Computed values

| formula | case | theory | remark | segregation energy to the 6th atomic layer from the 9th (negative = energetically favored) [eV] | energy of segregation from the ninth to the first atomic layer, with the H of that site evolved as ½ H2 gas, negative when favourable [eV] |
|---|---|---|---|---|---|
| biaxially strained H-covered Si(001)-(2×1), ε = +1.5% | neutral Bi atom on Si's site, in-plane supercell area 2.44 nm² | r2SCAN+rVV10 | this method missed its lab check | -0.01 | -1.60 |